Formula; Space group; Case; Method; Remark; Result
InSb(P2O7)2; Pna2_1, no. 33; (100) facet, O-terminated, with O, half a layer of O and O beneath, from the bulk band edges; r²SCAN; -; electron affinity 5.65 eV
ThCr2Si2-type SmIr2Si2; -; dilute As impurity; r²SCAN; it replaces Si; "heat of solution at saturation 0.88 eV; change of volume 1.7 Å³ per solute atom"
Y6IrO12; R-3, no. 148; (11-20) facet, Y-terminated, with O beneath; r²SCAN; -; surface energy 1.36 J/m²
o'-P2O5; Pnma; interstitial O; r2SCAN+rVV10 with HSE06 band edges; -; "transition level above valence band (+1/0) 1.50 eV; transition level below conduction band (+1/0) 5.93 eV; transition level above valence band (0/-1) 3.15 eV; transition level below conduction band (0/-1) 4.29 eV; transition level above valence band (-1/-2) 3.43 eV; transition level below conduction band (-1/-2) 4.00 eV"